Computed values

| formula | case | theory | remark | result |
|---|---|---|---|---|
| amorphous 1:4:1 indium-gallium-zinc oxide | O atom (neighbours Ga at 1.85 Å (which has 4 O), In at 2.06 Å (4 O), Zn at 2.06 Å (4 O); 3.37 Å from the defect) at an O vacancy (charge +2; the missing O was bonded to 1 In, 1 Ga and 1 Zn; nearest metals Ga at 2.0 Å, Zn at 2.3 Å, In at 2.8 Å, Ga at 3.1 Å and Zn at 3.1 Å), broadened by 1 eV, energy scale aligned to the experimental peak of ZnO | LAK with a full core hole on r2SCAN geometries | not checked against measurements; a learned potential made the glass; includes a lasting rearrangement of the glass | peak absorption cross section at the oxygen K edge (1st peak out of 3) 1.09 Mb; O K-edge XAS peak cross-section (peak 2 of 3) 0.75 Mb; O K-edge NEXAFS cross section at the 3rd of 3 maxima 0.48 Mb |
| InGaZnO₄ (amorphous, quench rate = 3 K/ps) | O atom (neighbours In at 2.09 Å (which has 6 O), In at 2.10 Å (5 O), In at 2.11 Å (6 O)), melt-quench model no. 8, without defects, 1 eV smearing, energy calibration from the experimental ZnO peak position | r2SCAN with a full core hole | not checked against measurements; a learned potential made the glass | peak absorption cross section at the oxygen K edge (1st peak out of 3) 1.19 Mb; O K-edge XAS peak cross-section (peak 2 of 3) 0.88 Mb; O K-edge NEXAFS cross section at the 3rd of 3 maxima 0.38 Mb |
| amorphous 3:2:1 indium-gallium-zinc oxide | O atom (neighbours Ga at 1.96 Å (which has 5 O), In at 2.02 Å (5 O), In at 2.09 Å (6 O)), melt-quench model no. 1, without defects, 1 eV smearing, energy calibration from the experimental ZnO peak position | LAK with a full core hole on r2SCAN geometries | not checked against measurements; a learned potential made the glass | peak absorption cross section at the oxygen K edge (1st peak out of 3) 0.70 Mb; O K-edge XAS peak cross-section (peak 2 of 3) 0.72 Mb; O K-edge NEXAFS cross section at the 3rd of 3 maxima 0.79 Mb |
| In-Ga-O in the amorphous phase (In:Ga at. ratio 1:5) | O atom (neighbours Ga at 1.75 Å (which has 4 O), Ga at 1.76 Å (4 O); 1.56 Å from the defect) at an O vacancy (charge +2; the missing O was bonded to 2 Ga; nearest metals Ga at 2.7 Å, Ga at 2.7 Å, Ga at 2.9 Å, Ga at 2.9 Å and Ga at 3.4 Å), broadened by 1 eV, energy scale aligned to the experimental peak of ZnO | r2SCAN with half a core hole | not checked against measurements; a learned potential made the glass; includes a lasting rearrangement of the glass | peak absorption cross section at the oxygen K edge (1st peak out of 4) 0.83 Mb; O K-edge XAS peak cross-section (peak 2 of 4) 1.00 Mb; O K-edge NEXAFS cross section at the 3rd of 4 maxima 0.63 Mb; O K-edge XAS intensity at the top of peak 4 of 4 (as a cross section) 0.48 Mb |